Relaxed structures from a DFT study of the aqueous cleavage of the Si-N bond of SiH-NH at a corner of the cage Si4(NH)6, whose other corners bear H (a cluster model of silicon nitride) by HF2⁻; 3 further explicit waters

They can include metastable forms and fragments. Learned potentials proposed many of the starting structures.

An intermediate (2 F, 17 H, 6 N, 3 O and 4 Si atoms, charge -1, singlet), relaxed in B3LYP-D4 in a continuum of water:
32
pbc="F F F"
N 2.743 -0.646 0.621
Si 1.506 0.509 0.947
N 1.254 1.514 -0.429
Si 0.915 0.653 -1.899
N 2.221 -0.486 -2.081
Si 2.447 -1.633 -0.785
N 0.964 -2.504 -0.578
Si -0.582 -1.693 -0.674
N 0.007 -0.454 1.03
N -0.556 -0.263 -1.703
F -1.255 -2.731 -1.852
F -2.061 1.443 1.732
O -2.701 1.456 -0.838
O -3.383 -0.713 2.396
O -0.536 3.501 1.238
H 3.124 -1.119 1.444
H 1.752 1.269 2.187
H 0.668 2.329 -0.212
H 0.798 1.561 -3.055
H 3.097 -0.038 -2.367
H 3.566 -2.559 -1.044
H 0.946 -3.389 -1.09
H -1.7 -1.974 0.25
H 0.03 -1.147 1.784
H -0.808 0.154 1.226
H -0.966 -0.5 -2.611
H -2.528 1.49 0.135
H -1.966 0.889 -1.169
H -3.048 -1.372 1.77
H -2.892 0.118 2.158
H 0.061 3.608 1.993
H -1.115 2.727 1.476
